Computed values

DFT-PBEsol predicts that AlCoIrTi (space group F$\bar{4}$3m, #216) has an electronic DOS in a window of about ±0.2 eV centered on the Fermi energy of 0.386 states/eV per atom, an average Fermi velocity of 3.369 10⁵ m/s, a spin polarisation near the Fermi level of 71.61 %, a Voigt–Reuss–Hill shear modulus of 96.23 GPa, a Hill-averaged Young's modulus of 251.8 GPa and a C11 of 302.6 GPa.
hybrid DFT (HSE06) gives CuRuTi$_2$ (space group P4/mmm, #123) an electronic DOS in a window of about ±0.2 eV centered on the Fermi energy of 0.698 states/eV per atom and an average Fermi velocity of 3.127 10⁵ m/s.